Computed values

crystal & symmetry & theory & atomic volume [Å³ per atom] \\
\hline
hexagonal Rh-Cu-Al compound Rh$_{4}$CuAl$_{5}$ & P-6m2 & MACE-MPA-0 (machine-learned potential) & 14.0 \\